AgGaAl4S8 (F-43m)
functional: r²SCAN, harmonic
r2SCAN frequency of the lowest optical mode at Γ (negative values denote imaginary frequencies): 93 cm-1
highest Γ-point phonon frequency without LO-TO splitting (r2SCAN): 471 cm-1
r2SCAN frequency of the softest cell-doubling mode (imaginary shown as negative): 52 cm-1
r2SCAN most negative phonon frequency (0 if no imaginary modes): 0 cm-1
highest r2SCAN phonon frequency: 484 cm-1
first moment of the normalized r2SCAN phonon density of states: 254 cm-1

Ta4BeAl (P4/mcc), (001) surface
functional: r2SCAN meta-GGA
surface energy σ: 3.0 J m-2

BiGa2S4 (P4/nnc)
functional: r²SCANh
total (electronic + ionic) dielectric constant: 15

Gd2ZrO5(21-1) surface (P2_1/c)
functional: r2SCAN meta-GGA
remark: may be polar
surface energy σ: 1.1 J m-2

Cu2ZnSiSe2S2 (C2)
functional: Boltzmann equation in r²SCAN
relative coherence contribution to the lattice thermal conductivity at 300 K (BTE, r2SCAN): 1.71 %
ratio of maximum to minimum directional lattice thermal conductivity at 300 K from the Boltzmann transport equation with the r2SCAN functional: 1.05
lattice thermal conductivity along the least conductive direction at 300 K (BTE, r2SCAN): 5.56 W m⁻¹ K⁻¹
average phonon linewidth-to-frequency ratio at 300 K from the Boltzmann transport equation with r2SCAN: 2.43 %
average lattice thermal conductivity at 300 K (r2SCAN): 5.69 W m⁻¹ K⁻¹

double perovskite barium indium tantalate, temperature: 300
functional: r2SCAN meta-GGA
κL along the highest-κ direction at 300 K (r2SCAN, BTE): 6.59 W m⁻¹ K⁻¹
r2SCAN-BTE orientationally averaged lattice thermal conductivity at 300 K in the isotopically pure limit: 6.62 W m⁻¹ K⁻¹
4ph scattering rate Γ_4ph normalised by the total rate for heat-carrying modes at 300 K (BTE with r2SCAN force constants): 14.4 %
phonon mean-free-path at a normalised accumulated thermal conductivity of 0.5 at 300 K (Peierls–Boltzmann equation, r²SCAN): 13.4 nm
lattice contribution to the thermal conductivity along a at 300 K (Boltzmann transport, r2SCAN functional): 6.59 W m⁻¹ K⁻¹
r2SCAN lattice thermal conductivity κL in the b direction at 300 K from the phonon Boltzmann equation: 6.59 W m⁻¹ K⁻¹

Mg2V3O8 (C2/m)
functional: Meep, on r²SCAN+U with the gap of HSE06
wire grid polarizer contrast ratio at 193 nm: 26.1 dB
transmittance of the wire-grid polariser at a wavelength of 193 nm: 33 %

LaAgF4 (P4/mmm)
functional: r2SCAN meta-GGA
atomic volume: 16 Å^3/atom